Simulation summary

[HSE06] BiTaO₄ (space group Cmcm): onset of strong absorption (10 per μm) = 5.056 eV, reflectance at 589 nm = 12.11 %, refractive index at 589 nm = 2.067, extinction coefficient at 589 nm = 0.000, refractive index at 193 nm = 2.577, extinction coefficient at 193 nm = 0.831
[HSE06] PbHfO₃ (space group R3c): onset of strong absorption (10 per μm) = 4.447 eV, reflectance at 589 nm = 16.70 %, refractive index at 589 nm = 2.382, extinction coefficient at 589 nm = 0.000, refractive index at 193 nm = 3.127, extinction coefficient at 193 nm = 1.752